Simulation summary

compound	space group	case	theory	remark	result
AlTeBr	Pnnm	-	HSE	-	calculated electronic band gap 3.68 eV
Hf2SiSe2	R-3m	-	r²SCAN+rVV10	-	ρ_calc 8.05 g/cm³; signed distance to the hull of all other phases (positive above) 141 meV/atom; E_coh per atom 5.86 eV atom⁻¹; total density of states (TDOS) at E_F 0.22 per eV per atom
ZrGeSb	P4/nmm	-	r²SCAN	-	elongation of the equilibrium crystal habit 1; flatness of the crystal's equilibrium form 1.337; percentage area of the main crystallographic form in the equilibrium habit 37 %; mean surface energy of the equilibrium morphology 1.11 J m⁻²; E_form (5 nm NP) -0.461 eV atom⁻¹; ECS sphericity 0.94
CuAsTe	Pnma	-	r²SCAN+rVV10	-	enthalpy of formation -0.05 eV atom⁻¹
cesium gallium phosphide (CsGaP)	C2/m	-	r²SCAN+rVV10	-	enthalpy of formation -0.41 eV atom⁻¹
Cu8Hg3WSi4Te8Se8	C2	-	HSE	-	calculated electronic band gap 0.00 eV
YAlN2	Pna21	-	r²SCAN	-	magnetization M 0.00 μ_B/atom
titanium molybdenum silicide (Ti4Mo2Si5)	Ibam	(001) surface plane	RPBE	-	E_ad of H using RPBE -0.72 eV; adsorption energy of OH calculated with the RPBE functional -2.059 eV; E_ads(H) − E_ads(OH) (RPBE) 1.34 eV
Ba4Bi3	I-43d	(310) surface	RPBE	relaxed again to a volume 8% larger than its try's	E_ad of N using RPBE 0.61 eV
InSiS3	P-31m	neutral vacancy on the S sublattice (V_S), at the S-rich extreme	HSE06+D3	-	defect formation enthalpy ΔH_f 2.89 eV
DyHfF7	P21	-	HSE	4f levels left out	calculated electronic band gap 9.20 eV
thallium titanium oxide (Tl2TiO3)	Pnma	-	r²SCAN	-	shear modulus 15 GPa; tensile modulus 37 GPa